Calculated properties

YMnInBr6 (P-31c, no. 163); r2SCAN+U+rVV10; net magnetic moment 0.00 μB/atom